Simulation summary

HSE06+D3 run on copper iron vanadium oxide Cu₇FeV₈O₃₂ in C2/m finished: mass per unit volume = 4.68 g/cm3, energy above the lowest-energy combination of other phases = 175 meV atom⁻¹